| Compound | Space group | System | Functional | Result |
|---|---|---|---|---|
| InGa<sub>7</sub>Sb<sub>8</sub> | F-43m, #216 | interstitial H | the study of a defect (r²SCAN+rVV10, against HSE06's band edges) | defect's formation energy in mid-gap, under the growth that favours it 2.01 eV |
| 2H-indium monoselenide | P6<sub>3</sub>/mmc, #194 | interstitial Br | the study of a defect (r²SCAN+rVV10, against HSE06's band edges) | defect's formation energy in mid-gap, under the growth that favours it 0.51 eV; interstitial's formation energy in mid-gap, from its element -0.72 eV |
| BaCa<sub>6</sub>O(PO<sub>4</sub>)<sub>4</sub> | R-3m, #166 | interstitial F | the study of a defect (r²SCAN, against HSE06's band edges) | defect's formation energy in mid-gap, under the growth that favours it 0.95 eV; interstitial's formation energy in mid-gap, from its element -3.04 eV |
| Cu2CdSnTe4 | I-42m | interstitial Mg | the study of a defect (r²SCAN+rVV10, against HSE06's band edges) | defect's formation energy in mid-gap, under the growth that favours it 1.91 eV; interstitial's formation energy in mid-gap, from its element 0.08 eV |
| Ga3AlP4 | I-42m | Ni on Al's site | the study of a defect (r²SCAN, against HSE06's band edges) | defect's formation energy in mid-gap, under the growth that favours it 1.44 eV |
| CdBe<sub>2</sub>Se<sub>3</sub> | Fdd2, #43 | interstitial Li | the study of a defect (r²SCAN, against HSE06's band edges) | defect's formation energy in mid-gap, under the growth that favours it 1.02 eV; interstitial's formation energy in mid-gap, from its element -0.36 eV |
| C<sub>6</sub>H<sub>5</sub>ON<sub>2</sub>Cl | P2<sub>1</sub>/c, #14 | C-site B | the study of a defect (r²SCAN+rVV10, against HSE06's band edges) | defect's formation energy in mid-gap, under the growth that favours it 2.67 eV |
| AgCuHgSiSe<sub>4</sub> | I-4, #82 | interstitial S | the study of a defect (r²SCAN, against HSE06's band edges) | defect's formation energy in mid-gap, under the growth that favours it 1.90 eV |